r2SCAN meta-GGA predicts that ordered Y2S2.5Te0.5 (space group C2/m) has a density of 3.857 g/cm³, a mean distance to the nearest neighbour of 2.705 Å, a lattice constant a of 17.29 Å, a lattice constant b of 4.045 Å, a lattice constant c of 8.348 Å and a β of the conventional cell of 108.4 °.
HSE06+D3 predicts that germanium(IV) chloride (space group I-42m) has a calculated smallest direct gap of 6.069 eV.